Computed values

An O atom (bonded to 4 In; 3.96 Å from the defect) at an O vacancy with one H 3.7 Å away (charge -1; as H on metal; the missing O was bonded to 4 In; the metals nearest to the vacant site are Ga at 1.7 Å, In at 1.7 Å, In at 1.8 Å, In at 3.2 Å and Zn at 3.6 Å) in a-InGaZnO (In:Ga:Zn = 4:1:1) was studied in HSE06 on r2SCAN geometries (remark: such values missed their lab check; a learned potential made the glass; it may ionize in a larger cell; metals trap two of the electrons, and in HSE06 such forms are almost never as stable as charge +1), where its quadrupole coupling C_Q of ¹⁷O equals 1.88 MHz.